Computed values

Formula	Symmetry	System	Theory	Work function Φ [eV]
BaPb3	R-3m	(0001) surface, 22.6 Å film	PBEsol	3.17
Ti₂Ni₂Sn (100)	P4₂/mnm, tetragonal	13.5 Å film	HSE06	3.75